## a free-standing (101) film of 3 cation layers cut from tetragonal (P42/nmc) Hf0.5Zr0.5O2, indexed on a 3.6 × 3.6 × 5.2 Å cell, Hf and Zr in alternate planes, with 4 × (O replaced by 2 F) on each face per 45 Å² cell
PBEsol on r2SCAN+rVV10 geometries results
remark: not checked against measurements; the film left that phase as it relaxed, and what it became depends on the search; the phase may yet survive in DFT
excess energy normalised to surface area, averaged over both sides, taking the crystal and free HF and H2O at 0 K as zero: -0.871 J m-2
ΔE vs. bulk m-phase (P21/c) and free HF and H2O at 0 K: -301.7 meV per cation
ΔE per O → 2 F exchange vs. the bare slab (HF in, H2O out, negative if favorable): -1.462 eV
absolute value of the vacuum-level discontinuity across the film: 0.82 eV

## freestanding ZrO2 membrane with (011) faces and 8 cation layers, derived from the polar oIII polymorph (Pca2_1), polar along c, unpassivated, lateral cell optimized, areas and face polarities as cut
PBEsol on r2SCAN+rVV10 geometries results
remark: not checked against measurements; the film left that phase as it relaxed, and what it became depends on the search
surface excess energy per unit area relative to the parent crystal, averaged over both sides: 0.874 J m-2
total energy relative to the bulk m-phase (P21/c): 310.4 meV per cation
E_vac at the face with positive polarisation charge referenced to E_vac at the face with negative polarisation charge: 0.00 eV

## freestanding HfO2 membrane with (101) faces and 5 cation layers, derived from the tetragonal P42/nmc polymorph, Miller indices based on a 3.6 × 3.6 × 5.2 Å unit cell, each surface carrying 4 extra O in peroxide form per 45 Å² cell
PBEsol on r2SCAN+rVV10 geometries results
remark: not checked against measurements; the film left that phase as it relaxed, and what it became depends on the search
slab energy in excess of the bulk crystal and free O2 at 0 K, divided by the total area of both surfaces: 1.746 J m-2
relative energy (references: bulk monoclinic P21/c and free O2, 0 K): 621.9 meV per cation
chemisorption energy per O from O2 as a peroxo species on the bare film (negative when favoured): 0.352 eV
absolute value of the vacuum-level discontinuity across the film: 0.14 eV